Formula & Space group & System & Method & DOS near E_F (about ±0.2 eV) [states/eV per atom] \\
\hline
In3As2Sb & P-3m1 & -2.4% uniaxial strain along [0001] & AM05 & 0.475 \\